Computed values

Task: estimate the PET-MAD-S 1.6 (machine-learned potential) result for ordered PbSi1.5Ge2.5 (C2).
Answer: θD from the mean sound velocity 281.0 K

Q: What does PET-OMAD-S (machine-learned potential) give for Ag3NbTeS3 (R3m)?
A: The θD from the mean sound velocity is 183.4 K.

Task: estimate the GGA-PBE result for CaMgRb2F6 (Fm-3m).
Answer: θD from the mean sound velocity 391.7 K

Task: estimate the GGA-PBE result for InAlP2 (Cm).
Answer: θD from the mean sound velocity 377.6 K

Task: estimate the GGA-PBEsol result for LiCrPBr (P3m1).
Answer: θD from the mean sound velocity 346.1 K

Task: estimate the GGA-PBE result for TaW3 (R-3m).
Answer: θD from the mean sound velocity 338.4 K

Task: estimate the PET-MAD-S 1.6 (machine-learned potential) result for YTh (P4/mmm).
Answer: θD from the mean sound velocity 170.0 K

Q: What does GGA-PBEsol give for ordered Ta0.5Nb0.5WO4 (Cmm2)?
A: The θD from the mean sound velocity is 531.3 K.